Calculated properties

At the r²SCAN+rVV10//rev-vdW-DF2 level, the elementary step Ti(NH2)I* → Ti(NH)I* + H* at the N/Ti-terminated (100) surface of TiN (remark: the same calculation in rev-vdW-DF2 missed its lab check; the barrier may be too low, as DFT didn't follow the whole path) shows a transition-state energy relative to the adsorbed reactant of 0.83 eV.

At the RPBE//rev-vdW-DF2 level, the elementary step Al(CH3)2ClF* → Al(CH3)2Cl* + F* at the Al/Ir-terminated (110) surface of IrAl shows a transition-state energy relative to the adsorbed reactant of 1.02 eV.